First-principles data

[PBE] W2Ni3Os3 (Pm, no. 6): theoretical band gap = 0.00 eV
[DD-r2SCANH with spin-orbit coupling] CsCu3Se2 (R-3m, no. 166): theoretical band gap = 2.50 eV
[an optimally tuned hybrid with spin-orbit coupling] Ac2TeSeF2 (P4/nmm, no. 129): theoretical band gap = 1.81 eV
[HSE06] Rb3Ag(CN)2 (P-3m1): theoretical band gap = 2.87 eV
[HSE06] IrSe2Br (Pca21, no. 29): theoretical band gap = 1.92 eV
[r2SCAN+rVV10] CsZnAuS2 (Cmme): theoretical band gap = 2.19 eV
[GW (G0W0 from r2SCAN)] Sr2LuNbO6 (I4/m, no. 87): theoretical band gap = 5.23 eV
[HSE06] Li2Ni2TeO6 (Cm, no. 8): theoretical band gap = 4.24 eV
[HSE06] K2Ta3I9 (C2/m, no. 12): theoretical band gap = 1.62 eV
[HSE06] NaAgBr2 (R-3m, no. 166): theoretical band gap = 3.52 eV
[HSE06] kesterite Cu2ZnSnSe4: theoretical band gap = 0.81 eV; vs observed: band gap = 1.0 eV (direct)
[HSE06] Cs3Au3As2 (R-3m, no. 166): theoretical band gap = 1.85 eV
[evGW0] βII-Li2ZnSiO4: theoretical band gap = 7.29 eV
[DD-r2SCANH with spin-orbit coupling] NaScSe2 (R-3m): theoretical band gap = 2.45 eV
[HSE06] Rb2LiLuF6 (Fm-3m, no. 225): theoretical band gap = 9.06 eV
[HSE06] Cs3SrBr5 (C2/c, no. 15): theoretical band gap = 5.46 eV
[r²SCAN] Mg3Cr2ReO8 (P-4m2): theoretical band gap = 0.53 eV
[r2SCAN+U] RbMnCl4 (P2/c): theoretical band gap = 1.45 eV
[HSE06] LiTlCl2 (P63mc, no. 186): theoretical band gap = 3.90 eV
[HSE06] CaHgF4 (Cmmm, no. 65): theoretical band gap = 4.49 eV
[PBE] NaMnCrCl6 (R3): theoretical band gap = 1.25 eV
[r²SCAN] BaRhO3 (Pm-3m): theoretical band gap = 0.00 eV
[r2SCANh] ordered Rb0.5K0.5NbO3 (R3m, no. 160): theoretical band gap = 3.74 eV
[r²SCAN] Ni3In2Pb (P6/mmm): theoretical band gap = 0.00 eV
[HSEsol] CdZnPN3 (Cc, no. 9): theoretical band gap = 3.01 eV
[DD-r2SCANH with spin-orbit coupling] barite-type RbClO4: theoretical band gap = 11.15 eV
[r2SCAN+D4] (C2H8N)2(Br2)Br2 (C2/m, no. 12): theoretical band gap = 2.53 eV
[HSE06] Sc3CNF2 (P21/m, no. 11): theoretical band gap = 1.26 eV
[r²SCAN] Sr2MgP2 (Pnma, no. 62): theoretical band gap = 1.59 eV
[DD-r2SCANH with spin-orbit coupling] CsNaTe (P4/nmm, no. 129): theoretical band gap = 3.58 eV
[HSE06] Ge2Sb2TeI5 (P3m1, no. 156): theoretical band gap = 0.51 eV
[HSE06] NaTl2BiF6 (C2/c, no. 15): theoretical band gap = 5.16 eV